Simulation summary

| Formula | Case | Theory | Remark | Result |
|---|---|---|---|---|
| hydroxylated α-Al₂O₃(0001) surface with 5.1 terminal and 5.1 bridging OH groups per nm² | C atom (in C9H24HfN3; bonded to 3 H and C; one of 3 alike) of the adsorbed product of the step O-H* + Hf(NEtMe)4 → O-Hf(NEtMe)3* + HNEtMe, coverage 0.73 per nm² | HSE06 ΔSCF on r2SCAN+rVV10 geometries | not checked against measurements; the product may have lower forms | C 1s CLS (ref.: C bonded to 3 H and 1 C in gaseous Hf(NMeEt)4) -0.40 eV |
| surface of dried amorphous SiO₂, with exposed Si atoms under strain and 1.4 free OH per square nanometre | C atom (bonded to 3 H and Al; C-Al 1.95 Å) of intact adsorbed AlMe2(OiPr), coverage 0.69 per nm² | PBEsol ΔSCF on r2SCAN+rVV10 geometries | not checked against measurements; one small patch, and a learned potential made the glass; the surface is metastable, as it has a lower form; at best metastable, as a reacted form is lower | core-level C 1s binding-energy shift (relative to C bonded to 3 H and Al in gaseous AlMe2(OiPr), 1.95 Å from its heavy neighbour) -0.07 eV |
| clean (111) surface of copper | C atom (bonded to 3 H and N; one of 8 alike) of intact adsorbed Ti(NMe2)4, coverage 0.67 per nm² | RPBE ΔSCF on r2SCAN+rVV10 geometries | not checked against measurements | core-level C 1s binding-energy shift (relative to C bonded to 3 H and N in gaseous Ti(NMe2)4, a mean over 8 such atoms, after adding the adsorbate-free surface's work function) -0.47 eV |
| hydroxylated monoclinic HfO₂ (1̄11) facet with 2.3 terminal OH and 2.3 μ-OH groups per nm² | C atom (in C6H17HfN3; bonded to 2 H, N and Hf) of the adsorbed product of the step O-Hf(NMe2)3* + O → O-Hf(NMe2)2(NMeCH2)* + OH (earlier: Hf(NMe2)4 binds at O-H and loses NMe2 as HNMe2), coverage 0.76 per nm² | HSE06 ΔSCF on r2SCAN+rVV10 geometries | not checked against measurements; the product may have lower forms; less sure, as electrons probably drifted into a level that the hole pulls down; about the mean of a spin-split line | C 1s core-level shift (CLS) vs. C bonded to 3 H and N in gas-phase TDMAH, averaged over 8 such atoms -1.18 eV |
| Si(100)-(2×1) with two F atoms per dimer, one at each end | C atom (in C9H17N2Zr; bonded to H, 2 C and Zr; one of 5 alike) of reacted ZrCp(NMe2)3 (split into C9H17FN2Zr (with F from the slab, on F) and C2H6N (on Si)), coverage 0.85 per nm² | r2SCAN ΔSCF on r2SCAN+rVV10 geometries | not checked against measurements; other products may be lower | shift in C 1s binding energy relative to the C with H, 2 C and Zr neighbours in gaseous ZrCp(NMe2)3 0.35 eV; initial-state part of the C 1s shift (relative to C bonded to H, 2 C and Zr in gaseous ZrCp(NMe2)3) 1.29 eV; final-state (screening) part of the C 1s shift (relative to C bonded to H, 2 C and Zr in gaseous ZrCp(NMe2)3) -0.94 eV |
| clean β-Si₃N₄(101̄0) slab | C atom (bonded to 3 H and Si; C-Si 1.84 Å; one of 2 alike) of intact adsorbed SiMe3(NMe2), coverage 0.76 per nm² | r2SCAN ΔSCF on r2SCAN+rVV10 geometries | not checked against measurements; a bond of the surface opens | binding-energy offset of the C 1s XPS peak from that of C bonded to 3 H and one Si in gas-phase N-(trimethylsilyl)dimethylamine 0.27 eV; initial-state component of the C 1s chemical shift with respect to C with one Si and 3 H neighbours in N,N-dimethyltrimethylsilylamine vapour 1.31 eV; electronic relaxation component of the C 1s core-electron binding energy (CEBE) shift from C coordinated by 3 H and one Si in gas-phase N,N-dimethyltrimethylsilylamine -1.04 eV |
| clean (100)-oriented TiN surface | C atom (bonded to 3 H and C) of intact adsorbed Si(nPr)(OMe)3, coverage 0.56 per nm² | PBEsol ΔSCF on r2SCAN+rVV10 geometries | not checked against measurements; the hole is probably overscreened in this small cell | core-level C 1s binding-energy shift (relative to C bonded to 3 H and C in gaseous Si(nPr)(OMe)3, after adding the adsorbate-free surface's work function) -1.44 eV |
| bare monoclinic ZrO2(-111) | C atom (bonded to O and Co, and to O of the surface) of intact adsorbed dicobalt hexacarbonyl tert-butylacetylene, coverage 0.75 per nm² | r2SCAN ΔSCF on r2SCAN+rVV10 geometries | not checked against measurements; at best metastable, as a reacted form is lower; less sure, as electrons probably drifted into a level that the hole pulls down | core-level C 1s binding-energy shift (relative to C bonded to O and Co in gaseous CCTBA, a mean over 6 such atoms) -1.18 eV; final-state (screening) part of the C 1s shift (relative to C bonded to O and Co in gaseous CCTBA, a mean over 6 such atoms) -1.35 eV |
| bare Ta(110) | C atom (in C2H5; bonded to 3 H and C, and to Ta of the surface) of reacted ZnEt2 (split into C2H5Zn (on Ta) and C2H5 (on Ta)), coverage 0.81 per nm² | r2SCAN ΔSCF on r2SCAN+rVV10 geometries | not checked against measurements; other products may be lower | ΔBE (C 1s, adsorbate-free surface WF added) vs. C bonded to 3 H and C in DEZn gas -0.51 eV; initial-state part of the C 1s shift (relative to C bonded to 3 H and C in gaseous ZnEt2, after adding the adsorbate-free surface's work function) 2.36 eV; final-state (screening) part of the C 1s shift (relative to C bonded to 3 H and C in gaseous ZnEt2, after adding the adsorbate-free surface's work function) -2.87 eV |
| clean (111) surface of aluminum | C atom (in C4H10Ga; bonded to 3 H and C; one of 2 alike) of reacted GaEt3 (split into C4H10Ga (on Al) and C2H5 (on Al)), coverage 0.91 per nm² | PBEsol ΔSCF on r2SCAN+rVV10 geometries | not checked against measurements; other products may be lower | C 1s core-level shift vs. C bonded to 3 H and C in gaseous TEGa (adsorbate-free surface work function added) -1.51 eV |
| clean (111) surface of iridium | C atom (in C5H4; bonded to H and 2 C, and to Ir of the surface; C-C 1.48 to 1.49 Å, C-surface Ir 2.08 Å; one of 2 alike) of the adsorbed product of the step C5H5* → C5H4* + H* (earlier: Cp is adsorbed alone), coverage 0.98 per nm² | PBEsol ΔSCF on r2SCAN+rVV10 geometries | not checked against measurements; the product may have lower forms | core-level C 1s binding-energy shift (relative to C bonded to H and 2 C in gaseous CpH, C-C 1.35 to 1.46 Å, after adding the adsorbate-free surface's work function) -0.78 eV |
| hexagonal BN | nearest-neighbor C(B)–O(N) pair, at the measured lattice, charge 0, atom: C with 2 N at 1.40 Å, part of the defect | PBEsol ΔSCF on r2SCAN geometries | such values missed their lab check | C 1s XPS chemical shift vs. C on the N site (q = -1) 5.54 eV |
| clean (0001) surface of ruthenium | C atom (bonded to 3 H and C) of intact adsorbed BuPO3H2, coverage 0.63 per nm² | r2SCAN ΔSCF on r2SCAN+rVV10 geometries | not checked against measurements | core-level C 1s binding-energy shift (relative to C bonded to 3 H and C in gaseous BuPO3H2, after adding the adsorbate-free surface's work function) -1.29 eV; initial-state part of the C 1s shift (relative to C bonded to 3 H and C in gaseous BuPO3H2, after adding the adsorbate-free surface's work function) 0.86 eV; final-state (screening) part of the C 1s shift (relative to C bonded to 3 H and C in gaseous BuPO3H2, after adding the adsorbate-free surface's work function) -2.15 eV |
| clean (110) surface of tungsten | C atom (bonded to H, 2 C and Mo; C-C 1.39 to 1.42 Å, C-Mo 2.42 Å; one of 5 alike) of intact adsorbed Mo(C6H6)2, coverage 0.88 per nm² | RPBE ΔSCF on r2SCAN+rVV10 geometries | not checked against measurements; partly dissociated, with a bond stretched by over 18%; a charge-transfer final state, so the main line may lie higher | core-level C 1s binding-energy shift (relative to C bonded to H, 2 C and Mo in gaseous Mo(C6H6)2, after adding the adsorbate-free surface's work function) -0.21 eV |
| bare NiSi(010), in the setting Pnma, whose b is the shortest axis | C atom (bonded to H, 2 C and Ru, and to Ni of the surface) of intact adsorbed Ru(EtCp)2, coverage 0.44 per nm² | r2SCAN ΔSCF on r2SCAN+rVV10 geometries | not checked against measurements; the thin slab distorts; the surface is metastable, as it has a lower form; partly dissociated, with a bond stretched by over 18% | ΔE_B(C 1s) after adding the work function Φ of the adsorbate-free surface, relative to C bound to H, 2 C and Ru in gaseous (EtCp)2Ru (1.43, 1.43 and 2.18 Å from its non-H neighbors) -0.55 eV; initial-state part of the C 1s shift (relative to C bonded to H, 2 C and Ru in gaseous Ru(EtCp)2, 1.43, 1.43 and 2.18 Å from its heavy neighbours, after adding the adsorbate-free surface's work function) 1.92 eV; final-state (screening) part of the C 1s shift (relative to C bonded to H, 2 C and Ru in gaseous Ru(EtCp)2, 1.43, 1.43 and 2.18 Å from its heavy neighbours, after adding the adsorbate-free surface's work function) -2.47 eV |
| bare NiAl(110) | C atom (bonded to 3 H and N; one of 8 alike) of intact adsorbed Hf(NMe2)4, coverage 1.08 per nm² | PBEsol ΔSCF on r2SCAN+rVV10 geometries | not checked against measurements | core-level C 1s binding-energy shift (relative to C bonded to 3 H and N in gaseous Hf(NMe2)4, a mean over 8 such atoms, after adding the adsorbate-free surface's work function) -0.77 eV |